Calculated properties

Within r2SCAN, VMo4 in R-3m is found to have a density of states within about 0.2 eV of the Fermi level of 0.502 states/eV per atom.

The (10-10) face of Sc4Rh2CuZn in R-3m (3.9 Å thick layer) was studied in r2SCAN, where its work function equals 3.15 eV.

CaMg5Y4 in P4/mmm was studied in HSE06, where its density of states within about 0.4 eV of the Fermi level equals 0.767 states/eV per atom.

InAlP2 in I-42d was studied in r2SCAN, where its volume equals 22.9 Å³ per atom.

A neutral cadmium interstitial in SrCdSbBr in R-3m (32-atom cell, chemical potentials of the pure elements) was studied in HSE06+D3(BJ) (remark: doubtful: it includes the strain energy of another functional's geometry), where its formation energy equals 1.64 eV.

A mercury dopant on a gallium site (14-fold site) in Ir3PtGa4 in P4/mmm (1 in every 16 substituted) was studied in N12 (remark: doubtful: it includes the strain energy of another functional's geometry), where its substitution energy equals 2.50 eV.

Within evGW@r2SCAN, Li5CuO4 in C2/m is found to have a median energy of the optical transitions of 9.153 eV.

Within r2SCAN+D3(BJ)-ATM, the (100) surface of SrPd2ZnAl in I-4m2 (6.3 Å film) is found to have a density of states within about 0.2 eV of the Fermi level of 0.486 states/eV per atom.

The (010) face of TiMo3 in Immm (8.8 Å thick layer) was studied in r2SCAN, where its surface energy equals 2.78 J/m².

An antimony dopant on a tellurium site (site 4 of 5) in Hg5ZnSeTe5 in P1 (1 in every 15 substituted) was studied in HSE06, where its calculated gap between filled and empty levels equals 0.000 eV.

A copper dopant on a nickel site (next to 8 Al and 6 Ni) in RuNi3Al4 in P4/mmm (1 in every 12 substituted) was studied in HSE06, where its density of states within about 0.4 eV of the Fermi level equals 0.317 states/eV per atom.

Within r2SCAN, A15 V3Ge is found to have a density of states within about 0.4 eV of the Fermi level of 1.200 states/eV per atom.